Compound	Space group	System	Theory	V/N [Å3/atom]
C2 Hf5 N3	R3̄m, rhombohedral	under biaxial strain of -1.5% in the (0001) plane	PBE	11.8